Simulation summary

- MgScReN₄ (space group R3, #146): r2SCAN total magnetic moment per atom 0.00 μ_B/atom